ZrO2 in Pca21, Nb on Zr's site; r²SCAN; Bader charge on Nb for defect charge state q = -4 1.33 e; Bader charge on Nb for defect charge state q = -5 1.20 e
amorphous oxide with a metal composition of In:Ga:Zn = 2:3:1, Ga atom (bonded to 4 O; 3.37 Å from the defect) at interstitial H (charge -1; as a hydroxyl; nearest metals Zn at 2.4 Å, Zn at 2.5 Å, In at 2.6 Å, Ga at 2.9 Å and Ga at 3.3 Å); LAK on r2SCAN geometries (remark: such values missed their lab check; a learned potential made the glass; metals trap two of the electrons, and in HSE06 such forms are almost never as stable as charge +1; includes a lasting rearrangement of the glass); C_Q(⁷¹Ga) 22.9 MHz
the reaction SiHCl3* → SiCl3* + H* on Si-terminated PtSi(011) (axes b < a < c) precovered with 17.7 Pt per nm², 1.58 nm² cell; r2SCAN+rVV10//rev-vdW-DF2 (remark: the same calculation in rev-vdW-DF2 missed its lab check on clean surfaces' barriers; the saddle is mainly another motion than the bond's breaking); transition-state energy relative to the gas-phase reactant -0.81 eV
NO adsorbate on Rh(111) with a preadsorbed Me-amd density of 2.5 nm⁻², 1.57 nm² cell, Me-amd: N,N'-dimethylacetamidinate; r2SCAN+rVV10//rev-vdW-DF2 (remark: the same calculation in rev-vdW-DF2 missed its lab check on clean surfaces; the slab's lower magnetic state isn't used); adsorption energy, with more negative values meaning stronger binding -3.00 eV
IrAl3 in P63/mmc, (0001) cleavage, isotypic with Na3As, fracture between layers 1.24 Å apart, Al exposed on both fracture faces; r²SCAN (remark: r2SCAN probably overstates the clean faces' magnetism); maximum local magnetic moment at a rigid opening of 1.4 Å 0.07 μB; maximum local magnetic moment at a rigid opening of 1.9 Å 0.13 μB; maximum local magnetic moment at a rigid opening of 2.6 Å 0.16 μB; maximum local magnetic moment at a rigid opening of 3.6 Å 0.16 μB; largest local moment μ_max in the unrelaxed, widely separated halves 0.16 μB
amorphous In-Ga oxide (In:Ga = 3:1), Ga atom (bonded to 4 O; 3.72 Å from the defect) at an O vacancy holding one H (charge +1; as H on metal; the missing O was bonded to 3 In and 1 Ga; nearest metals In at 2.0 Å, In at 2.1 Å, Ga at 2.1 Å, In at 2.7 Å and Ga at 3.7 Å); HSE06 on r2SCAN geometries (remark: such values missed their lab check; a learned potential made the glass; the sign means little, as η is near 1); C_Q(⁷¹Ga) 23.6 MHz
aminated m-HfO2(001) with 3.8 bridging NH2/nm² and 3.8 bridging OH/nm², reacted NF3 (split into F2N (on N) and F (on Hf)), 0.95 nm⁻² coverage; r2SCAN on r2SCAN+rVV10 geometries (remark: the surface is metastable, as it has a lower form; other products may be lower); ΔVL on adsorption with respect to the adsorbate-free substrate 0.46 eV
gaseous AlH2F, name: fluorodihydridoaluminium; binary-encounter-Bethe (BEB) theory on G0W0 levels//ωB97X-D3(BJ) (remark: not checked against measurements); ionization rate constant Kiz for Maxwellian electrons at Te = 2 eV 5.8e-17 m³/s; ionization rate constant Kiz for Maxwellian electrons at Te = 3 eV 6.4e-16 m³/s; ionization rate constant Kiz for Maxwellian electrons at Te = 5 eV 5.1e-15 m³/s; ionization rate constant Kiz for Maxwellian electrons at Te = 10 eV 3e-14 m³/s
α-cristobalite SiO2(101) with 4.9 single silanols per nm², band of the O-H stretch of OH bonded to Hf and Si (one mode per cell) at the reacting site after the step O-Hf(OMe)3* → O-HfH(OMe)2* + H2C=O (earlier: Hf(OMe)4 monomer binds at O-H and loses OMe as MeOH), 1.6 nm² cell; GGA-PBEsol (remark: not checked against measurements; another conformer than in r2SCAN+rVV10; the product may have lower forms); absolute IR intensity A per cell (E-field perpendicular to the surface) 11 km/mol
t-ZrO2:Ho (P42/nmc) with 12.5% Ho on the cation sublattice and 3.12% charge-compensating V_O on the O sublattice, relaxed lattice parameters and positions (zero stress), one Zr28Ho4O62 SQS, no configurational averaging; HSE (remark: the same calculation in r2SCAN+rVV10 missed its lab check); ⟨ε^S⟩, static relative permittivity 33.9; lowest principal static dielectric constant at constant strain 30.3; second-largest principal static permittivity at constant strain 33.8; largest principal static dielectric constant at fixed strain 37.6
hydroxylated α-Al2O3(0001), with 15.3 bridging OH per nm², reaction O-H* + Ti(C5Me5)(OMe)3 → O-Ti(C5Me5)(OMe)2* + MeOH (first ligand exchange), 1.37 nm² cell; HSE06-D3(BJ)//r2SCAN+rVV10 (remark: not checked against measurements; other bonds change too); E_rxn (non-interacting reactants to non-interacting products) -0.23 eV; net energy change for adsorption plus surface reaction, starting from separated reactants and excluding product desorption -0.97 eV; energy cost of releasing the product molecule from the surface into the gas phase 0.74 eV
W on Si's site near the interface of SiO2 on Si(001) (model 3), within a-SiO2, 1.4 Å beyond interface 2, first shell of 4 O; HSE (remark: one site in one model; shallow levels aren't counted); stable charge state at the Si VBM 1 e; thermodynamically stable charge state for EF at the Si CBM 0.00 e
amorphous oxide with a metal composition of In:Ga:Zn = 5:1:3, metal atom (of those within 4 Å) whose 1s level changes most at an O vacancy (charge +2); LAK ΔSCF on r2SCAN geometries (remark: not checked against measurements; a learned potential made the glass; without the cell's charged background, about 0.2 eV higher per unit of positive charge; most sites include a lasting rearrangement of the glass); site-averaged Zn 2p CLS (13 Zn sites, site BE minus mean Zn BE in the defect-free film) 0.45 eV; minimum Zn 2p core-level binding-energy shift over 13 Zn sites (relative to the Zn mean in the defect-free film) -0.63 eV; maximum ΔEB(Zn 2p) over 13 Zn-occupied sites, referenced to the mean for Zn in the defect-free film 1.22 eV; ΔEB(Zn 2p) relative to the Zn average in the defect-free film (mean of the 6 sites coordinated to 3 O) 0.89 eV; ΔEB(Zn 2p) relative to the Zn average in the defect-free film (mean of the 6 sites coordinated to 4 O) 0.09 eV
C diffusion toward the bulk at the Sc-terminated ScSi(010) surface, axes c < a < b, 1.7 C atoms/nm², from its most stable site up to 2.15 Å deep to that 2.15 to 4.3 Å deep; RPBE on rescaled rev-vdW-DF2 geometries (remark: not checked against measurements; a host atom moved far off its site); Ea (overall, without ZPE) 1.51 eV
reaction TaH2(NH3)Cp2* → TaH(NH3)Cp2* + H* on N-terminated ε-TaN(10-11); RPBE//rev-vdW-DF2 (remark: an adsorbate's ring lies on the surface, and has nearly left its metal); activation energy from the adsorbed reactant 0.36 eV
Si, interstitial Si (Si_i), spin state with total moment 0 μB for defect charge 0 and 1 μB for defect charge -1; HSE; mass-weighted structural difference ΔQ = (Σ mi ΔR_i²)^½ between charge states 0 and -1 1.01 amu^½ Å; largest atomic displacement between the 0 and -1 charge states 0.07 Å
Si4O5N2 on (001)-oriented Si, Si dangling bond (backed by three Si, a model of the Pb1 centre) near the interface, 1.0 Å into the Si from interface 2, total charge +1, reaction: Si-H → H in one of that atom's back bonds; HSE (remark: one path at one site in one model; the bonds that change differ from those named; this method missed its lab check); E_‡ relative to the neutral passivated site and a separate hole at the Si VBM 1.85 eV; E_final (ref. neutral passivated site + h⁺ at the Si VBM) 1.41 eV
Re6/Ta(110), most favorable adsorption geometry found, cluster unreacted with the surface; r2SCAN+rVV10 (remark: this method missed its lab check); −E_form per atom of the adsorbed cluster, relative to isolated adatoms (positive = stable) 0.29 eV; adatom detachment energy (one atom, final state an isolated adatom) 0.72 eV; energy per atom above the bulk-metal reference 0.67 eV; cohesive energy per atom of the adsorbed cluster, including its bonding to the surface, vs. free atoms (positive = bound) 7.29 eV; fragmentation energy, N → 4 + 2 atoms, both fragments adsorbed 1.27 eV; fragmentation energy, N → 3 + 3 atoms, both fragments adsorbed 1.39 eV
polar tetragonal (P4mm) BaTiO3(001) slab between the (001) faces of two short-circuited iron electrodes, 16 cation planes thick, ending in TiO2 below and BaO above, bcc Fe strained to fit the film, abrupt single-domain model, polarized away from the top interface, planes counted from the interface that the polarization points away from; r2SCAN+rVV10 (remark: not checked against measurements); out-of-plane polar off-centering of cations relative to anions in cation plane 1 0.31 Å; out-of-plane polar off-centering of cations relative to anions in cation plane 2 0.12 Å; out-of-plane polar off-centering of cations relative to anions in cation plane 3 0.15 Å; out-of-plane polar off-centering of cations relative to anions in cation plane 4 0.14 Å; out-of-plane polar off-centering of cations relative to anions in cation plane 5 0.13 Å; out-of-plane polar off-centering of cations relative to anions in cation plane 6 0.14 Å
B diffusion along the Σ9 (221)[1-10] symmetric tilt grain boundary in bcc W; r²SCAN (remark: this method missed its lab check); segregation energy from the W lattice interior, most stable bulk site as reference (negative = stable segregation) -3.47 eV
SiI3N(C(CH3)(NCH(CH3)2))(CH(CH3)2)* → iPr-amd* + SiI3* on the Co/Si-terminated CoSi2(110) surface, iPr-amd: N,N'-diisopropylacetamidinate; r2SCAN+rVV10//rev-vdW-DF2 (remark: not checked against measurements; a lower, chelated state may have been missed); reaction energy with each species adsorbed separately -2.31 eV
the transition state of the gas-phase ligand exchange Ni(CH2CHCH2)Cp + Al(C2H5)3 → Ni(C2H5)Cp + Al(CH2CHCH2)(C2H5)2, singlet path, step 1 of 2; ωB97X-D3(BJ) (remark: spin-contaminated); separation of the aluminum and carbon atoms between which the reaction forms a bond 2.33 Å; Mayer bond order of the new Al–C bond made by the reaction 0.40
amorphous oxide of Ga and Zn in the atomic ratio 1:1, O atom (neighbours Ga at 1.87 Å (which has 4 O), Ga at 1.88 Å (4 O), Ga at 2.03 Å (3 O); 2.61 Å from the defect) at an O vacancy holding one H (charge -1; as H on metal; the missing O was bonded to 2 Ga and 1 Zn; nearest metals Ga at 1.7 Å, Ga at 2.0 Å, Zn at 2.2 Å, Ga at 3.6 Å and Ga at 3.6 Å); LAK on r2SCAN geometries (remark: such values missed their lab check; a learned potential made the glass; metals trap two of the electrons); ¹⁷O QCC (C_Q) 4.96 MHz; quadrupolar asymmetry parameter ηQ 0.26
amorphous oxide of Ga and Zn in the atomic ratio 2:1, O atom (neighbours Ga at 1.86 Å (which has 4 O), Zn at 1.98 Å (4 O), Zn at 2.00 Å (5 O)), pristine structure from quench run 3; r2SCAN ΔSCF (remark: not checked against measurements; a learned potential made the glass); XPS chemical shift ΔEb of the O 1s level relative to its mean in the defect-free film -0.81 eV
Si0.5Ge0.5(100) with Si–OH and Ge–H on every dimer, alternating sides along the dimer row, Cl atom (in Cl3Ti; bonded to Ti; accepting an H bond from O; one of 3 alike) of the adsorbed product of the step O-H* + TiCl4 → O-TiCl3* + HCl, 0.82 nm⁻² coverage; PBEsol ΔSCF on r2SCAN+rVV10 geometries (remark: its lab check passed, but had no case like this; one random arrangement of the alloy; the product may have lower forms; less sure, as electrons probably drifted into a level that the hole pulls down); binding energy Eb of the chlorine 2p3/2 level with respect to the vacuum level of the surface without adsorbates (calibrated to one measured line) 203.80 eV
reaction TiCpCl3* + H* → TiCl3* + CpH* on Al-terminated Al3Ti(110) precovered with 17.1 H per nm², periodic surface cell of 1.4 square nanometres; rev-vdW-DF2 (remark: this method missed its lab check on clean surfaces' barriers; the layer rearranges into a higher form than its reference, and a lower one may exist; the barrier may be too high, as the path starts above the reactants' lowest state; the search may have missed a lower arrangement of the layer; a lower path, on which other bonds change too, may exist; the path may rise further; only an estimate, as no saddle converged); activation energy relative to the separately adsorbed reactants 3.44 eV
Co substituting for Al at the Σ9 (221)[1-10] symmetric tilt grain boundary in CsCl-type NiAl, one solute atom per 0.74 nm²; r²SCAN (remark: not checked against measurements; the cut leaves faces that lie above the crystal's plain ones); Rice-Wang change in cleavage work per impurity atom (negative when embrittling), impurity at its minimum-energy site on either cleaved surface -0.04 eV; ΔW_sep (solute at its lowest-energy fracture-surface site) -0.01 J m-2; free-surface segregation energy ΔE_seg^FS in NiAl, relative to the solute on a substitutional bulk site, for the most stable site on either fracture surface (negative = segregation favored) -0.25 eV
amorphous In-Ga-Zn oxide (In:Ga:Zn = 1:3:2), Zn atom (bonded to 3 O and 1 H; to 4 O without the defect; 1.82 Å from the defect) at an O vacancy with one H 2.2 Å away (charge -1; as H on metal; the missing O was bonded to 3 Ga; the metals nearest to the vacant site are Ga at 1.6 Å, Ga at 1.6 Å, Ga at 2.5 Å, Ga at 3.2 Å and Ga at 3.3 Å); r²SCAN (remark: such values missed their lab check; a learned potential made the glass; metals trap two of the electrons, and in HSE06 such forms are almost never as stable as charge +1); ⁶⁷Zn NQCC (C_Q) 28.1 MHz; quadrupolar asymmetry parameter ηQ 0.21
gaseous ScH(NMe2)2, name: bis(dimethylamido)hydridoscandium; binary-encounter-Bethe (BEB) theory on Hartree-Fock orbitals with an ωB97M-V threshold (remark: not checked against measurements); peak total electron-impact ionisation cross-section 19.8 Å²; electron energy at which the ionization cross section peaks 74 eV
3C-SiC in F-43m, Au on the Si site (AuSi), spin state with total moment 2 μB for defect charge -1 and 1 μB for defect charge -2; HSE06 + one-dimensional multiphonon theory (remark: the spin is unsure; such values missed their lab check badly, and real capture can be far faster); σn (direct multiphonon, 300 K, q = -1) 2.7e-17 cm²; σn (direct multiphonon, 150 K, q = -1) 6.6e-18 cm²; σn (direct multiphonon, 450 K, q = -1) 5.3e-17 cm²; Cn (300 K, direct multiphonon capture, defect charge q = -1 before capture) 5.5e-10 cm³/s; apparent activation energy for thermally activated electron capture, from σn(T) near 300 K, capture at charge -1 0.05 eV
perovskite BaZrO3 with 2 Sn for Zr in 8 formula units, one quasi-random cell, stress-free, space group Cmcm, pseudocubic axes a ≤ b ≤ c, single domain at 0 K and fixed strain; GGA-PBEsol (remark: the same calculation in r2SCAN+rVV10 missed its lab check; its symmetry isn't settled); ⟨εs⟩ 41.0; static κ along the a axis 39.3; static permittivity εb 39.3; zero-frequency relative permittivity for E ∥ c 44.5
beta-Ga2O3 in C2/m, Hf on Ga's site next to Li on Ga's site, in its lowest form at each charge; HSEsol (remark: not checked against measurements); V_rel (q = 0) 10.1 Å³